Calculated properties

At the r2SCAN meta-GGA level, CaZnSn (P63mc, no. 186) shows a largest phonon frequency in the Brillouin zone of 224 cm-1, a centroid of the phonon DOS of 136 cm-1, a Debye temperature from the first moment of the phonon density of states of 262 K, a widest phononic band gap of 0 cm-1, a zero-point energy (ZPE) of 25.4 meV/atom and an isochoric specific heat capacity (298 K) of 0.321 J/g·K.